compound & symmetry & system & method & result \\
\hline
C1 In1 Sc1 Ta1 & P63mc, no. 186 & neutral Sc on the Ta site (Sc_Ta), 32-atom supercell at +0.8% equibiaxial strain parallel to (0001), pure elements as reservoirs & PET-MAD-S 1.6 (machine-learned potential) & E_form -0.34 eV \\
Bi1 Ni3 Sn3 & Cm, no. 8 & - & DFT-LDA & electronic density of states near the Fermi level (within about 0.2 eV) 0.461 states/eV per atom \\